quartz (O2Si) in No. 154, Au at an interstitial site by DD-RSH-CAM (remark: this charge state isn't settled) => nearest-neighbour Au–Si distance, charge state -2 2.47 Å, nearest-neighbour Au–Si distance, charge state -3 2.41 Å